Calculated properties

lithium trifluoroberyllate (R-3c); r2SCAN; bulk modulus 51 GPa